First-principles data

- CF₂ adsorbed on the clean Pd(111) surface, coverage 0.95 per nm², intact: rev-vdW-DF2 minimum C-Pd distance between adsorbate C and surface Pd 2.02 Å